Calculated properties

Compound & Symmetry & Case & Method & Remark & Calculated bandgap [eV] \\
\hline
CdAg₂GeSTe₃ & No. 8 & - & HSE06 & - & 0.7 \\
TiTaSn & - & (001) film, about 7 Å thick & vdW-DF2 & - & 0.0 \\
AlRhRuTi & No. 216 & (110) surface plane, 10.6 Å film & r²SCAN-L & - & 0.0 \\
Ta3Nb2C5 & Immm & - & LDA & - & 0.0 \\
BaN₆ & No. 11 & (010) surface plane, 10.8 Å film & HSE06 & - & 5.0 \\
V3Se & Pm-3n & - & HSEsol & - & 0.0 \\
Al₆CuNiPt₂ & No. 156 & (112̄0) surface plane, 8.3 Å film & HISS & - & 0.0 \\
KNa2CrO4 & I-42m & (100) surface, 8.6 Å film & r2SCAN & doubtful: the gap is so narrow that the bands may be crossed or inverted & 0.1 \\